As1 S3 Sb3 (R3̄m), -0.75% (0001) biaxial strain
functional: rev-vdW-DF2
cell volume per atom: 24.8 Å^3/atom

Br2 Li1 O4 Sb3 (Amm2), -1% (100) biaxial strain
functional: MACE-MPA-0 (machine-learned potential)
cell volume per atom: 18.0 Å^3/atom